DFT results

SCAN+rVV10 predicts that AgNaSn2Br6 (space group R3) (remark: doubtful: it includes the strain energy of another functional's geometry) has a formation energy of -1.04 eV/atom.

LDA gives yttrium orthovanadate (space group I41/amd) (+1% strain applied along the [001] axis) a calculated band gap of 2.81 eV. Experiment gives unstrained YVO4 (I41/amd) a band gap of 3.8 eV.

PBEsol gives Al2SiGeP2 (space group Cm) a volume of 20.9 Å³/atom.

r2SCAN predicts that CsLuScF7 (space group Amm2) has a static dielectric constant of 8.5.

HISS+SOC gives CsNaCdO2 (space group C2/m) a calculated band gap of 3.18 eV.

rVV10 gives CuSi2 (space group P4/mmm) a density of states within about 0.2 eV of the Fermi level of 0.324 states/eV per atom and a mean Fermi velocity of 11.57 10⁵ m/s.

PBEsol gives Ni2STe (space group P-4m2) (remark: doubtful: the cell is unstable against strain in DFT) an elastic constant C11 of 200.9 GPa, an elastic constant C12 of 70.04 GPa, an elastic constant C13 of 84.35 GPa, an elastic constant C33 of 97.56 GPa and an elastic constant C44 of -100.2 GPa.

rVV10 predicts that Ge3SeS5 (space group R3) (cell parameters taken from Pt3SeS5) has a density of states within about 0.2 eV of the Fermi level of 0.212 states/eV per atom.

r2SCAN gives MgAu2O4 (space group I41/a) a lattice constant a of 5.697 Å, a lattice constant c of 10.21 Å and a density of 9.663 g/cm³.

r2SCANh+SOC gives ScCuSnS3 (space group Ama2) a calculated smallest direct gap of 1.972 eV.

PBEsol predicts that Pb4HgS3Se2 (space group R3m) has a lowest optical phonon at the zone centre (negative if imaginary) of 30.68 cm⁻¹.

MS-PBEl predicts that FrRuCl2F4 (space group P-1) (remark: not the ground state) has a largest spin moment on one atom of 2.105 μB.